First-principles data

Ag2CdSiS4 (Pmn21), interstitial C | the study of a defect (r2SCAN, against HSE06's band edges) | defect formation energy (DFE) with EF at the center of the band gap, under defect-favoring growth conditions 3.27 eV | formation energy of the interstitial with the Fermi level at midgap, referenced to the pure element 3.27 eV
monoclinic NbAlO4 (C2/m), chromium substitutional on aluminum | the study of a defect (r2SCAN, against HSE06's band edges) | defect formation energy (DFE) with EF at the center of the band gap, under defect-favoring growth conditions 0.14 eV
Sn3GeO8 (Immm), silver interstitial | the study of a defect (r2SCAN, against HSE06's band edges) | defect formation energy (DFE) with EF at the center of the band gap, under defect-favoring growth conditions 3.62 eV | formation energy of the interstitial with the Fermi level at midgap, referenced to the pure element 3.62 eV
In3GaO6 (Ia-3), interstitial Mn | the study of a defect (r2SCAN, against HSE06's band edges) | defect formation energy (DFE) with EF at the center of the band gap, under defect-favoring growth conditions -0.35 eV | formation energy of the interstitial with the Fermi level at midgap, referenced to the pure element -1.34 eV
BiLaO3 (R3c), zinc interstitial | the study of a defect (r2SCAN, against HSE06's band edges) | defect formation energy (DFE) with EF at the center of the band gap, under defect-favoring growth conditions 2.47 eV | formation energy of the interstitial with the Fermi level at midgap, referenced to the pure element 1.52 eV
rutile SnO2 (P42/mnm), interstitial Ga | the study of a defect (r2SCAN, against HSE06's band edges) | defect formation energy (DFE) with EF at the center of the band gap, under defect-favoring growth conditions -0.71 eV | formation energy of the interstitial with the Fermi level at midgap, referenced to the pure element -1.72 eV
Al2MgGeN4 (I-42m), potassium interstitial | the study of a defect (r2SCAN, against HSE06's band edges, with one trapped carrier's self-interaction removed) | defect formation energy (DFE) with EF at the center of the band gap, under defect-favoring growth conditions 8.22 eV
Ca3SrO4 (Pm-3m), beryllium interstitial | the study of a defect (r2SCAN, against HSE06's band edges) | defect formation energy (DFE) with EF at the center of the band gap, under defect-favoring growth conditions 0.40 eV | formation energy of the interstitial with the Fermi level at midgap, referenced to the pure element 0.33 eV
AgBO2 (Cc), phosphorus substitutional on oxygen | the study of a defect (r2SCAN, against HSE06's band edges) | defect formation energy (DFE) with EF at the center of the band gap, under defect-favoring growth conditions 11.36 eV | mid-gap defect formation energy minimised over sites and allowed chemical potentials 11.36 eV
GaZn2PN4 (I-4), carbon substitutional on nitrogen | the study of a defect (r2SCAN, against HSE06's band edges) | defect formation energy (DFE) with EF at the center of the band gap, under defect-favoring growth conditions 2.06 eV | mid-gap defect formation energy minimised over sites and allowed chemical potentials 2.06 eV
Sr5Sb2O2 (Ima2), potassium substitutional on strontium | the study of a defect (r2SCAN+rVV10, against HSE06's band edges, with one trapped carrier's self-interaction removed) | defect formation energy (DFE) with EF at the center of the band gap, under defect-favoring growth conditions 0.04 eV | mid-gap defect formation energy minimised over sites and allowed chemical potentials 0.04 eV
TaBiO4 (Pnna), hydrogen interstitial | the study of a defect (r2SCAN, against HSE06's band edges) | defect formation energy (DFE) with EF at the center of the band gap, under defect-favoring growth conditions 0.19 eV